Computed values

DFT-r2SCAN predicts that B1 F1 O4 S1 (R3) has a B_0 of 29 GPa.
DFT-PBEsol gives Hf2TiPt2AuZn3 (Cmcm) a B_0 of 163 GPa.
DFT (LDA) predicts that Ag1 La2 Si3 (P-6m2) has a B_0 of 92 GPa.
DFT-r2SCAN predicts that Al1 Ga2 In1 S4 (P3m1) has a B_0 of 25 GPa.
DFT-r2SCAN predicts that Al1 Cu1 Li2 Si2 (P-4m2) has a B_0 of 67 GPa.
DFT-r2SCAN gives ZnBe3Te4 (P-43m) a B_0 of 57 GPa.
DFT-r2SCAN predicts that Dy1 N2 Ta1 (Pnma) has a B_0 of 236 GPa.
r2SCAN+rVV10 gives Hg2 In6 P7 S2 Zn1 (Imm2) a B_0 of 67 GPa.
DFT-r2SCAN gives In3 S1 Te2 (Imm2) a B_0 of 36 GPa.
DFT-r2SCAN gives Al3 Ca2 O6 (I-43m) a B_0 of 53 GPa.
r2SCAN+rVV10 gives KMgH3 (Pm-3m) a B_0 of 39 GPa.
r2SCAN+rVV10 predicts that Al5C3N (P63/mmc) has a B_0 of 182 GPa.
DFT-r2SCAN predicts that As4 Gd2 Sr1 Th1 (P2/c) has a B_0 of 72 GPa.
DFT-r2SCAN predicts that MnCo2B4 (Immm) has a B_0 of 266 GPa.
DFT-r2SCAN gives Be2Al2O5 (Cm) a B_0 of 126 GPa.
DFT-r2SCAN gives Sc1 Se2 (Pnma) a B_0 of 48 GPa.